Simulation summary

Task: estimate the DFT-r2SCAN result for monoclinic Zn$_2$(NH$_2$)F$_3$ in P2$_1$/m, No. 11.
Answer: modulus of rigidity (G) 16 GPa and tensile modulus 43 GPa

Task: estimate the r²SCAN+rVV10 result for monoclinic TlGeAsO$_6$ in P2/m, No. 10.
Answer: net magnetic moment μ 0.00 μB per atom

Task: estimate the DFT-HSE06 result for monoclinic NaSrCu$_2$ScTiS$_6$ in P2$_1$, No. 4.
Answer: theoretical E$_g$^dir 1.25 eV and theoretical band gap in the presence of spin-orbit coupling 1.12 eV

Q: What does DFT-r2SCAN give for Nb5Si3 in I4/mcm?
A: The mass density is 7.13 g/cm3, the formation energy with respect to competing phases is 45 meV per atom, the atomization energy per atom is 6.45 eV/atom and the electronic density of states at the Fermi level N(E$_F$) is 0.47 per eV per atom.
In experiments on it, the density is 7.19 g/cm³ (β, X-ray).

Q: What does DFT-r2SCAN give for rhombohedral Ti$_2$MnCo$_3$ in R$\bar{3}$m, No. 166?
A: The net magnetic moment μ is 0.79 μB per atom.

Task: estimate the r²SCAN+U result for rhombohedral Fe$_7$CrW$_{12}$O$_{48}$ in R3, No. 146 (remark: the magnetic order is undecided).
Answer: largest atom-resolved magnetic moment 4.06 Bohr magnetons, magnetization 0.02 T and energy gain of the FM state over the most stable alternative spin configuration -7 meV per magnetic atom

Q: What does DFT-r2SCAN give for tetragonal Be$_2$GeSiN$_4$ in I$\bar{4}$2m, No. 121?
A: The cell volume per atom is 8.8 Å³/atom.

Q: What does DFT-r2SCAN give for a neutral C vacancy in Ti3Ta2V4C6 in C2/m (C-rich)?
A: The formation energy E$_f$ is 2.39 eV.

Q: What does r²SCAN+rVV10 give for Mg4Zn4As2Te3Se2 in R3m?
A: The heat of formation is -0.72 eV/atom.

Task: estimate the DFT-r2SCAN result for orthorhombic SrCoAl$_2$ in Cmcm, No. 63.
Answer: B$_0$ 55 GPa

Q: What does DFT-r2SCAN give for D019 NbCo$_3$?
A: The cell volume per atom is 12.1 Å³/atom.

Q: What does DFT-r2SCAN give for cubic Ba$_4$Ag$_3$Si$_{20}$ in P$\bar{4}$3n, No. 218?
A: The mean E$_{vac}$ for a set of vacancies is 1.49 eV.

Task: estimate the DFT-HSE06 result for rhombohedral CaLa$_2$SnO$_6$ in R$\bar{3}$, No. 148.
Answer: theoretical E$_g$^dir 6.11 eV

Task: estimate the the study of adsorption in BEEF-vdW (on RPBE's structures) result for the (010) surface of Nb5Si4 in Pnma (slab: large).
Answer: σ$_{BEEF}$-vdW(ΔE$_{ads}$(H)) 0.11 eV

Q: What does DFT-r2SCAN give for Sr5GdCuMg5O12 in P21/m?
A: The cell volume per atom is 13.1 Å³/atom.

Q: What does r²SCAN+D4 give for triclinic Nd(NH$_2$SO$_3$)$_3$·2H$_2$O(010) surface in P$\bar{1}$, No. 2 (remark: 4f levels left out)?
A: The ionization potential (IP) is 7.08 eV.

Task: estimate the DFT-r2SCAN result for rhombohedral Ta$_3$Au$_2$C$_2$ in R$\bar{3}$m, No. 166.
Answer: mass density 16.12 g/cm3, atomization energy per atom 7.01 eV/atom and electronic density of states at the Fermi level N(E$_F$) 0.525 per eV per atom

Task: estimate the DFT-r2SCAN result for IrSnSb in F-43m.
Answer: cell volume per atom 21.9 Å³/atom

Task: estimate the r²SCAN+rVV10 result for trigonal tantalum carbosulfide (Ta$_2$CS$_2$) in P$\bar{3}$c1, No. 165.
Answer: sliding barrier ΔE$_{slide}$ 0.20 meV Å⁻² and barrier height for layer gliding (at the higher-barrier gap where there are two) 0.20 meV Å⁻²

Task: estimate the r²SCAN+U result for trigonal Ni$_7$FeGe$_8$Te$_8$O$_{48}$ in P$\bar{3}$, No. 147.
Answer: B$_0$ 158 GPa

Q: What does r²SCAN+rVV10 give for orthorhombic CdBeS$_2$ in Pna2$_1$, No. 33?
A: The mass density is 4.07 g/cm3, the formation energy with respect to competing phases is 24 meV per atom and the atomization energy per atom is 3.82 eV/atom.

Task: estimate the DFT-r2SCAN result for monoclinic Rb$_2$MgB$_2$O$_5$ in C2, No. 5.
Answer: net magnetic moment μ 0.00 μB per atom

Task: estimate the DFT-r2SCAN result for cubic Mg$_2$RhGa in Fm$\bar{3}$m, No. 225.
Answer: B$_0$ 93 GPa

Q: What does DFT-r2SCAN give for orthorhombic ZrNiSb in Pnma, No. 62?
A: The mass density is 8.45 g/cm3, the formation energy with respect to competing phases is 42 meV per atom, the atomization energy per atom is 4.98 eV/atom and the electronic density of states at the Fermi level N(E$_F$) is 0.48 per eV per atom.

Q: What does DFT-r2SCAN give for monoclinic MgZnSnGeN$_4$(010) surface in Pc, No. 7?
A: The surface energy is 1.76 J/m².

Task: estimate the r²SCAN+rVV10 result for orthorhombic Cs$_2$Cd$_3$S$_4$ in Pnma, No. 62.
Answer: net magnetic moment μ 0.00 μB per atom

Task: estimate the DFT-PBEsol result for orthorhombic LiCaCu$_2$Al$_2$(010) surface in Cmmm, No. 65.
Answer: surface energy 0.97 J/m²

Task: estimate the DFT-PBEsol result for orthorhombic Ni$_2$PtN(041) surface in Cmcm, No. 63 (nonmagnetic calculation).
Answer: WF 4.99 eV

Q: What does GW (G0W0@r²SCAN) give for tolovkite (IrSbS) in P213 (start: r²SCAN)?
A: The theoretical bandgap is 2.02 eV.

Task: estimate the DFT-r2SCAN result for monoclinic Mg$_4$ThN$_4$ in P2/c, No. 13.
Answer: mass density 4.90 g/cm3 and atomization energy per atom 4.44 eV/atom

Q: What does PBE0 give for trigonal Cs$_3$VMo$_2$(SO$_4$)$_6$ in P$\bar{3}$, No. 147?
A: The heat of formation is -1.76 eV/atom.

Task: estimate the DFT-r2SCAN result for orthorhombic LaNb$_3$O$_9$ in P2$_1$2$_1$2$_1$, No. 19.
Answer: cell volume per atom 12.2 Å³/atom